CrMg₃Pt₁₂ in P4/mmm
functional: r2SCAN
net moment: 0.00 μB per atom

CoIr₃Ru₂ in P2₁/m, recoil-free γ-ray resonance absorption by iridium-193
functional: r2SCAN
mean isomer shift against Ir metal: 0.74 mm/s

ZrNiRuGa in F-43m
functional: r2SCAN
reflectance (450 nm): 51 %
reflectance (550 nm): 47 %
reflectance (633 nm): 48 %
reflectance (650 nm): 49 %

CuF₆Sn in P1̄
functional: r2SCAN shifted to the HSE06 gap
refractive index at 589 nm (at 49° from a): 1.46
refractive index at 589 nm (at 31° from b): 1.48
refractive index at 589 nm (at 49° from c): 1.49

BiDyPd in F4̄3m
functional: r2SCAN
shear modulus: 42.8 GPa
Young's modulus: 111 GPa
Poisson ratio: 0.29
density: 10.7 g/cm³
hydrostatic bulk modulus: 88.7 GPa
universal anisotropy index: 0.01

YbMnSi in Pnma
functional: r2SCAN
log moment slope with log volume: 0.50
hydrostatic bulk modulus: 67.2 GPa

Au₄CuSr₂Zn₃ in P4̄m2
functional: r2SCAN
reflectance (450 nm): 66 %
reflectance (550 nm): 73 %
reflectance (633 nm): 70 %
reflectance (650 nm): 72 %

BiDyRh in P6̄2m
functional: r2SCAN
electrons per atom (filled shells, Bi 6p): 3.4
band centre from the Fermi level (filled shells, Bi 6p): -3.58 eV

La2FeRhGe4 in Amm2
functional: r2SCAN
net moment: 0.00 μB per atom

Y₂CH₂ in P3̄m1
functional: r2SCAN
permittivity at 633 nm (ε1): 5.5
permittivity at 633 nm (ε2): 9.1

FeTe₈Ti₄ in C2/m
functional: r2SCAN+rVV10
volume: 25.2 Å³ per atom

Al₃CaPd in P2₁/m
functional: r2SCAN
volume: 19.3 Å³ per atom